Computed values

β-Si$_{3}$N$_{4}$, Ta interstitial defect, charge +2, spin 3/2, about S6 symmetry, nucleus: N with 3 Si at 1.72 to 1.74 Å, 3.28 Å from the atom with the most spin, mean of 6 alike by r²SCAN on HSE06 geometries -> ¹⁴N nuclear quadrupole coupling constant -2.24 MHz, Voronoi spin population of the atom 0.036 electrons